DFT results

1. In$_3$Au$_3$Ni$_4$ (space group P2/m): BLYP volume 18.0 Å³/atom
2. Cu$_8$Mo (space group I4/mmm): DFT-r2SCAN density of states within about 0.2 eV of the Fermi level 0.458 states/eV per atom
3. Bi$_2$ThLi$_2$ (space group P$\bar{3}$m1): PET-OMat-S (machine-learned potential) elastic constant C44 18.29 GPa, Poisson's ratio (Hill average) 0.232, longitudinal speed of sound in a polycrystal 2.910 km/s, transverse speed of sound in a polycrystal 1.719 km/s, elastic Debye temperature 185.1 K
4. YPb$_2$SbO$_6$ (space group Fm$\bar{3}$m), on the lattice of Ba2YSbO6: DFT-PBEsol mean electron effective mass 0.30 m_e
5. BaAu3Ni2 (space group P6/mmm): SevenNet-0 (machine-learned potential) shear modulus (Hill average) 32.06 GPa, Young's modulus (Hill average) 87.93 GPa, elastic constant C11 152.9 GPa, elastic constant C12 87.84 GPa, elastic constant C13 88.09 GPa, elastic constant C33 198.3 GPa
6. V$_2$ZnSe$_4$ (space group C2/m), +0.5% biaxial strain in the (001) plane: DFT-r2SCAN lattice constant a 13.77 Å, lattice constant b 3.468 Å, lattice constant c 6.114 Å, density 6.137 g/cm³, mean distance to the nearest neighbour 2.504 Å, shortest distance from Se to its first shell of neighbours 2.450 Å
7. wolframite TaInO$_4$ (space group P2/c), -1% biaxial strain in the (001) plane: DFT-r2SCAN (remark: doubtful) hole mass (harmonic mean over directions) 2.002 m_e
8. Ag$_3$Cs$_2$I$_2$Br$_3$ (space group C2/m): DFT (LDA) (remark: doubtful) hole mass (harmonic mean over directions) 1.180 m_e